Calculated properties

Crystal, Space group, System, Functional, Remark, Result
"indium zinc oxide (amorphous, 1 In per 2 Zn)", -, "O atom (neighbours Zn at 1.91 Å (which has 4 O), Zn at 1.95 Å (3 O), Zn at 1.98 Å (4 O), In at 2.15 Å (6 O); 2.37 Å from the defect) at an O vacancy holding one H (charge -1; as H on metal; the missing O was bonded to 2 In and 2 Zn; nearest metals Zn at 1.9 Å, Zn at 2.0 Å, In at 2.2 Å, In at 2.4 Å and Zn at 3.3 Å)", HSE06 ΔSCF on r2SCAN geometries, "not checked against measurements; a learned potential made the glass; it may ionize in a larger cell; metals trap two of the electrons, and in HSE06 such forms are almost never as stable as charge +1; without the cell's charged background, about 0.2 eV higher per unit of positive charge", O 1s core-level binding energy shift relative to the O average in the defect-free film 0.37 eV
amorphous HfO2 surface at a coverage of 6.7 OH per nm², -, "O atom (bonded to C, and to Hf of the surface) of intact adsorbed HCOOH, surface coverage 0.84 nm⁻²", PBEsol ΔSCF on r2SCAN+rVV10 geometries, "not checked against measurements; one small patch, and a learned potential made the glass; at best metastable, as a reacted form is lower; less sure, as electrons probably drifted into a level that the hole pulls down", O 1s core-level shift (CLS) from the line of O bound to C in gas-phase HCOOH -1.39 eV
amorphous InGaZnO4 of low density (5.24 g/cm³), -, "O atom (neighbours Zn at 1.99 Å (which has 4 O), Zn at 2.08 Å (4 O), In at 2.10 Å (5 O), In at 2.19 Å (6 O)), defect-free, quenched sample 6", r2SCAN ΔSCF, not checked against measurements; a learned potential made the glass, O 1s core-level binding energy shift relative to the O average in the defect-free film -0.10 eV
"indium gallium oxide (amorphous, 2 In per 1 Ga)", -, "O atom (neighbours Ga at 1.84 Å (which has 4 O), In at 2.13 Å (5 O), In at 2.28 Å (5 O), In at 2.29 Å (6 O); 2.7 Å from the defect) at an O vacancy holding one H (charge +1; as H on metal; the missing O was bonded to 2 In and 1 Ga; nearest metals In at 2.0 Å, In at 2.1 Å, Ga at 2.8 Å, In at 3.1 Å and Ga at 3.2 Å)", LAK ΔSCF on r2SCAN geometries, "not checked against measurements; a learned potential made the glass; includes a lasting rearrangement of the glass; without the cell's charged background, about 0.2 eV higher per unit of positive charge", O 1s core-level binding energy shift relative to the O average in the defect-free film 0.48 eV
amorphous SiO2 on amorphous InGaZnO4 (model 2), -, O atom (bonded to 2 Si at 1.67 to 1.72 Å and 1 In at 2.28 Å; 4.9 Å from the defect's centre; 1.8 Å into the amorphous SiO2 from the interface) at an O vacancy (charge +2; 0.4 Å into the amorphous SiO2 from the interface) in a stack, PBEsol ΔSCF on HSE06 geometries, atoms' shifts narrowly missed their lab check; one small model of the interface; includes a wider rearrangement of the stack; includes this model's interface dipole, "O 1s CLS vs. mean BE inside defect-free a-InGaZnO4 2.84 eV; O 1s binding energy shift due to initial-state effects, relative to the line averaged over the interior of the amorphous InGaZnO4 before the defect is introduced 1.67 eV; screening contribution to the O 1s binding-energy shift with respect to the average inside the a-InGaZnO4 without the defect 1.17 eV"
monoclinic HfO2(010) between TiN(001) electrodes, -, O atom (bonded to 4 Hf at 2.18 to 2.65 Å; 2.1 Å from the defect's centre; 3.8 Å into the monoclinic HfO2(010) from the electrode's outer plane) at interstitial H (1.7 Å into the monoclinic HfO2(010) from the electrode's outer plane) in a stack, PBEsol ΔSCF on r2SCAN geometries, "atoms' shifts narrowly missed their lab check; one small model of the interface; the stack has a lower, rebuilt form; includes a wider rearrangement of the stack; atoms move off their sites", "ΔEB(O 1s) relative to the same atom in the defect-free system -0.82 eV; initial-state part of the defect-induced O 1s BE shift (same atom, with vs. without the defect) -0.73 eV; final-state contribution to the O 1s core-level shift relative to the same atom without the defect -0.09 eV"
SiO2/Si(001) interface, -, O atom (bonded to 2 Si at 1.63 Å with an angle of 128°; 3.2 Å from the defect's centre; 2.1 Å into the amorphous SiO2 from the interface) at an O dangling bond (backed by one Si) with Cl in place of the O (charge 0; 4.0 Å into the amorphous SiO2 from the interface) in a stack, HSE06 ΔSCF, atoms' shifts narrowly missed their lab check; one small model of the interface, ΔEB(O 1s) relative to the same atom in the defect-free system -0.29 eV
"indium zinc oxide (amorphous, 1 In per 3 Zn)", -, "O atom (neighbours Zn at 1.88 Å (which has 3 O), Zn at 1.95 Å (4 O), Zn at 1.99 Å (4 O), Zn at 2.00 Å (4 O); 3.8 Å from the defect) at an O vacancy holding one H (charge -1; as H on metal; the missing O was bonded to 3 In and 1 Zn; nearest metals In at 1.7 Å, Zn at 2.0 Å, Zn at 2.2 Å, Zn at 2.7 Å and Zn at 3.0 Å)", r2SCAN ΔSCF, "not checked against measurements; a learned potential made the glass; it may ionize in a larger cell; metals trap two of the electrons, and in HSE06 such forms are almost never as stable as charge +1; without the cell's charged background, about 0.2 eV higher per unit of positive charge", O 1s core-level binding energy shift relative to the O average in the defect-free film 0.75 eV
bare (110) face of NiAl, -, "O atom (in C3NiO3; bonded to C; O-C 1.14 Å) of reacted Ni(CO)4 (split into C3NiO3 (on Al and Ni) and CO (on Ni)), surface coverage 1.08 nm⁻²", PBEsol ΔSCF on r2SCAN+rVV10 geometries, "not checked against measurements; other products may be lower; a charge-transfer final state, so the main line may lie higher", O 1s core-level shift (CLS) from O bound to C in gas-phase Ni(CO)4 after conversion to the vacuum scale by adding the adsorbate-free surface's work function -2.61 eV
bixbyite indium(III) oxide, "Ia-3, no. 206", "W(In)–O(i) complex, charge +1, on the In site with 6 O at 2.13 to 2.23 Å, atom: O with 1 W at 1.84 Å, 2 In at 2.20 to 2.32 Å and 2 O at 2.32 to 2.39 Å, part of the defect", HSE06 ΔSCF on r2SCAN geometries, such values missed their lab check, O 1s BE shift vs. pristine crystal 0.36 eV
bare Si(100) slab with p(2×2) dimer buckling, -, "O atom (in C2F3O2; bonded to C, and to Si of the surface; one of 2 alike) of reacted CF3COOH (split into C2F3O2 (on Si) and H (on Si)), surface coverage 0.85 nm⁻²", HSE06 ΔSCF on r2SCAN+rVV10 geometries, not checked against measurements; other products may be lower, O 1s core-level shift (CLS) from the line of O bound to C in gas-phase CF3COOH -3.26 eV
"indium zinc oxide (amorphous, 1 In per 1 Zn)", -, "O atom (neighbours Zn at 2.01 Å (which has 4 O), In at 2.12 Å (5 O), In at 2.24 Å (5 O)), pristine structure from quench run 1", r2SCAN ΔSCF, not checked against measurements; a learned potential made the glass, O 1s core-level binding energy shift relative to the O average in the defect-free film -0.09 eV
amorphous InGaZnO_x (In/Ga/Zn molar ratio 1/3/6), -, O atom (of those within 4 Å) whose 1s level changes most at interstitial H (charge -1), LAK ΔSCF on r2SCAN geometries, "not checked against measurements; a learned potential made the glass; without the cell's charged background, about 0.2 eV higher per unit of positive charge; some sites include a lasting rearrangement of the glass; most sites probably have a lower form", "O 1s XPS binding-energy shift from the element's mean in the defect-free film (16-site average) -0.19 eV; O 1s BE shift vs. the defect-free film's O mean (lowest of 16 sites) -0.90 eV; XPS binding-energy shift of O 1s from the oxygen average in the defect-free film (highest value among 16 sites) 0.79 eV; O 1s core-level shift (CLS) from the mean O 1s binding energy of the defect-free film, averaged over the 3 sites with 2 Ga and 1 Zn nearest neighbours 0.07 eV; O 1s core-level shift (CLS) from the mean O 1s binding energy of the defect-free film, averaged over the 5 sites with 1 Ga and 2 Zn nearest neighbours -0.46 eV; O 1s core-level shift (CLS) from the mean O 1s binding energy of the defect-free film, averaged over the 3 sites with 1 Ga and 3 Zn nearest neighbours 0.15 eV"
amorphous In-Zn oxide (In:Zn = 1:5), -, "O atom (neighbours Zn at 1.99 Å (which has 4 O), Zn at 2.03 Å (4 O), Zn at 2.06 Å (3 O), Zn at 2.15 Å (4 O), Zn at 2.41 Å (4 O); 3.36 Å from the defect) at an O vacancy holding one H (charge +1; as H on metal; the missing O was bonded to 4 Zn; nearest metals Zn at 2.0 Å, Zn at 2.1 Å, Zn at 2.2 Å, Zn at 2.6 Å and Zn at 3.6 Å)", HSE06 ΔSCF on r2SCAN geometries, "not checked against measurements; a learned potential made the glass; includes a lasting rearrangement of the glass; without the cell's charged background, about 0.2 eV higher per unit of positive charge", O 1s core-level binding energy shift relative to the O average in the defect-free film 0.18 eV
clean monoclinic ZrO2(-111) slab, -, "O atom (bonded to C, and to Zr of the surface; accepting an H bond from O) of intact adsorbed acetylacetone (enol), surface coverage 0.75 nm⁻²", HSE06 ΔSCF on r2SCAN+rVV10 geometries, "not checked against measurements; at best metastable, as a reacted form is lower", shift in oxygen 1s binding energy from that of oxygen bonded to carbon in acetylacetone vapor -1.31 eV
"dried amorphous SiO2, with strained, exposed Si and 1.4 free OH per nm²", -, "O atom (bonded to C, and to Si of the surface) of intact adsorbed acetic acid, coverage 0.69 per nm²", PBEsol ΔSCF on r2SCAN+rVV10 geometries, "not checked against measurements; one small patch, and a learned potential made the glass; the surface is metastable, as it has a lower form; at best metastable, as a reacted form is lower", O 1s core-level shift (CLS) from the line of O bound to C in gas-phase AcOH 1.79 eV
amorphous InGaZnO_x (In/Ga/Zn molar ratio 3/1/1), -, "O atom (neighbours In at 2.08 Å (which has 6 O), In at 2.17 Å (5 O), In at 2.18 Å (4 O); 2.82 Å from the defect) at an O vacancy (charge 0; the missing O was bonded to 3 In; nearest metals In at 1.9 Å, In at 1.9 Å, In at 2.0 Å, Ga at 3.5 Å and In at 3.8 Å)", HSE06 ΔSCF on r2SCAN geometries, not checked against measurements; a learned potential made the glass, O 1s core-level binding energy shift relative to the O average in the defect-free film -0.56 eV
o-Hf0.5Zr0.5O2(100)/a-SiO2 heterostructure, -, "O atom (bonded to 2 Si at 1.67 to 1.70 Å, 1 Zr at 2.48 Å and 1 Hf at 2.53 Å; 0.3 Å into the amorphous SiO2 from the interface) in a stack", r2SCAN ΔSCF on HSE06 geometries, atoms' shifts narrowly missed their lab check; one small model of the interface; the alloy is an ordered stand-in; includes this model's interface dipole, O 1s binding energy shift with respect to the average peak position within the orthorhombic Hf0.5Zr0.5O2 2.57 eV
"indium gallium oxide (amorphous, 1 In per 5 Ga)", -, "O atom (of a hydroxyl; neighbours Ga at 1.86 Å (which has 4 O), Ga at 1.96 Å (5 O); H at 0.982 Å; 0.98 Å from the defect) at interstitial H (charge +1; as a hydroxyl; nearest metals Ga at 2.3 Å, Ga at 2.4 Å, Ga at 2.5 Å, Ga at 2.8 Å and Ga at 3.4 Å)", LAK ΔSCF on r2SCAN geometries, "a learned potential made the glass; includes a lasting rearrangement of the glass; without the cell's charged background, about 0.2 eV higher per unit of positive charge", O 1s core-level binding energy shift relative to the O average in the defect-free film 1.47 eV
amorphous InGaZnO_x (In/Ga/Zn molar ratio 1/3/2), -, "O atom (neighbours Ga at 1.86 Å (which has 3 O), Zn at 2.08 Å (4 O), In at 2.29 Å (6 O), In at 2.47 Å (6 O); 2.44 Å from the defect) at an O vacancy holding one H (charge +1; as H on metal; the missing O was bonded to 1 In and 3 Ga; nearest metals Ga at 1.6 Å, Ga at 2.3 Å, In at 2.4 Å, Ga at 2.5 Å and Ga at 3.1 Å)", HSE06 ΔSCF on r2SCAN geometries, "not checked against measurements; a learned potential made the glass; without the cell's charged background, about 0.2 eV higher per unit of positive charge", O 1s core-level binding energy shift relative to the O average in the defect-free film -0.10 eV
amorphous In-Ga-Zn oxide (In:Ga:Zn = 5:1:6), -, "O atom (neighbours Zn at 2.05 Å (which has 5 O), In at 2.12 Å (5 O), In at 2.17 Å (5 O), Zn at 2.19 Å (4 O); 2.44 Å from the defect) at an O vacancy holding two H (charge 0; as two H on metals; the missing O was bonded to 1 In and 3 Zn; nearest metals Zn at 1.9 Å, Zn at 1.9 Å, In at 2.1 Å, Zn at 2.2 Å and In at 3.6 Å)", HSE06 ΔSCF on r2SCAN geometries, not checked against measurements; a learned potential made the glass, O 1s core-level binding energy shift relative to the O average in the defect-free film -0.07 eV
pristine (001) facet of C54-type TiSi2, -, "O atom (bonded to Si and Ti of the surface) of reacted N2O (split into N2 (on Ti) and O (on Si and Ti)), surface coverage 0.64 nm⁻²", PBEsol ΔSCF on r2SCAN+rVV10 geometries, "not checked against measurements; the thin slab distorts; the surface is metastable, as it has a lower form; other products may be lower", O 1s core-level shift (CLS) from O bound to N in gas-phase N2O after conversion to the vacuum scale by adding the adsorbate-free surface's work function -7.93 eV
amorphous InGaZnO_x (In/Ga/Zn molar ratio 5/1/3), -, "O atom (of a hydroxyl; neighbours Ga at 1.90 Å (which has 4 O), Zn at 1.99 Å (4 O); H at 0.966 Å; 0.97 Å from the defect) at interstitial H (charge +1; as a hydroxyl; nearest metals Ga at 2.4 Å, Zn at 2.5 Å, Zn at 2.6 Å, Zn at 3.1 Å and Ga at 3.2 Å)", HSE06 ΔSCF on r2SCAN geometries, "a learned potential made the glass; includes a lasting rearrangement of the glass; without the cell's charged background, about 0.2 eV higher per unit of positive charge", O 1s core-level binding energy shift relative to the O average in the defect-free film 1.98 eV
amorphous In-Ga-Zn oxide (In:Ga:Zn = 2:2:1), -, "O atom (neighbours Ga at 1.91 Å (which has 4 O), Zn at 2.02 Å (4 O), Zn at 2.05 Å (4 O), In at 2.15 Å (5 O)), defect-free, quenched sample 8", HSE06 ΔSCF on r2SCAN geometries, not checked against measurements; a learned potential made the glass, O 1s core-level binding energy shift relative to the O average in the defect-free film 0.83 eV
HfO2/nitrided SiO2/Si(001), -, O atom (bonded to 4 Hf at 2.04 to 2.25 Å; 4.5 Å into the amorphous HfO2 from the SiO2/HfO2 interface nearest the channel's upper face) in a stack, r2SCAN ΔSCF on HSE06 geometries, atoms' shifts narrowly missed their lab check; one small model of the interface; includes this model's interface dipole, ΔBE(O 1s) vs. the interior mean of the a-SiO2 on the channel's top surface -1.01 eV
monoclinic HfO2(001) between Ti3AlC(001) electrodes, -, O atom (bonded to 3 Hf at 2.04 to 2.21 Å; 3.1 Å from the defect's centre; 4.3 Å into the monoclinic HfO2(001) from the electrode's outer plane) at Al on Hf's site (2.8 Å into the monoclinic HfO2(001) from the electrode's outer plane) in a stack, LAK ΔSCF on r2SCAN geometries, atoms' shifts narrowly missed their lab check; one small model of the interface; the stack's own moments are left out; the shift's zero is unsure by a few tenths of an eV, "BE(O 1s) − mean BE(O 1s in defect-free monoclinic HfO2(001), 3–5.5 Å from the metal) -0.43 eV"
(2×2) phase of fcc-site O on Ir(111) at 1/4 ML coverage, -, "O atom (bonded to 2 H, and to Ir of the surface) of intact adsorbed H2O, surface coverage 0.98 nm⁻²", r2SCAN ΔSCF on r2SCAN+rVV10 geometries, not checked against measurements, "EB(O 1s) + Φ(adsorbate-free surface) − EB(O 1s of O bonded to 2 H in gas-phase H2O) -0.69 eV; O 1s BE shift due to initial-state effects, relative to O with bonds to 2 H in H2O vapor, with the adsorbate-free surface's WF added 3.03 eV; screening contribution to the O 1s binding energy shift with respect to O bound to 2 H in gaseous H2O, with the work function of the adsorbate-free surface added -3.72 eV"
orthorhombic Hf0.5Zr0.5O2 between TiN(111) electrodes with 5.6 more O per nm², -, O atom (bonded to 2 Zr at 2.13 to 2.16 Å and 2 Hf at 2.17 to 2.22 Å; 2.9 Å from the defect's centre; 4.3 Å into the orthorhombic Hf0.5Zr0.5O2 from the electrode's outer plane that the polarization points towards) at C on O's site (1.4 Å outside the electrode's outer plane that the polarization points towards) in a stack, r2SCAN ΔSCF, atoms' shifts narrowly missed their lab check; one small model of the interface; the oxide has a head-to-head domain wall; the shift's zero is unsure by a few tenths of an eV, core-level O 1s binding-energy shift (relative to the mean line 3 to 5.5 Å from the metal in the orthorhombic Hf0.5Zr0.5O2 without the defect) -0.15 eV
zincite (zinc(II) oxide), -, "Y(Zn), charge +1, atom: O with 3 Zn at 2.00 Å and 1 Y at 2.15 Å, 2.2 Å from the defect", r2SCAN ΔSCF, such values missed their lab check, "O 1s BE shift vs. pristine crystal 0.55 eV; initial-state component of the oxygen 1s XPS chemical shift, referenced to the defect-free host 0.50 eV; final-state relaxation contribution to the O 1s BE shift from the perfect-lattice value 0.05 eV"
glassy Ga2O3, -, "O atom (neighbours Ga at 1.95 Å (which has 4 O), Ga at 1.95 Å (3 O), Ga at 1.96 Å (5 O); 2.04 Å from the defect) at an O vacancy holding one H (charge -1; as H on metal; the missing O was bonded to 3 Ga; nearest metals Ga at 1.7 Å, Ga at 1.8 Å, Ga at 2.5 Å, Ga at 3.0 Å and Ga at 3.7 Å)", r2SCAN ΔSCF, "not checked against measurements; a learned potential made the glass; metals trap two of the electrons, and in HSE06 such forms are almost never as stable as charge +1; without the cell's charged background, about 0.2 eV higher per unit of positive charge", O 1s core-level binding energy shift relative to the O average in the defect-free film -0.37 eV
amorphous InGaZnO_x (In/Ga/Zn molar ratio 3/1/2), -, "O atom (neighbours In at 2.07 Å (which has 5 O), In at 2.08 Å (4 O), In at 2.19 Å (6 O); 2.3 Å from the defect) at an O vacancy holding one H (charge +1; as H on metal; the missing O was bonded to 2 In and 1 Ga; nearest metals Ga at 1.8 Å, In at 2.2 Å, In at 2.4 Å, Ga at 3.4 Å and Zn at 3.5 Å)", LAK ΔSCF on r2SCAN geometries, "not checked against measurements; a learned potential made the glass; without the cell's charged background, about 0.2 eV higher per unit of positive charge", O 1s core-level binding energy shift relative to the O average in the defect-free film -0.22 eV
SiO2/strained-Si0.5Ge0.5(001) (in-plane lattice constant of Si), -, "O atom (bonded to 2 Si at 1.61 to 1.67 Å with an angle of 134°; 3.0 Å from the defect's centre; 1.4 Å into the amorphous SiO2 from the interface) at a Si dangling bond (backed by two Si and one Ge, a centre of the Pb family) with B in place of the Si (charge -1; spin moment 1 μB; 1.1 Å into the Si0.5Ge0.5 from the interface) in a stack", PBEsol ΔSCF on HSE06 geometries, atoms' shifts narrowly missed their lab check; one small model of the interface; the alloy is an ordered stand-in; the mean of any spin-split line, O 1s CLS vs. mean BE inside defect-free a-SiO2 -1.33 eV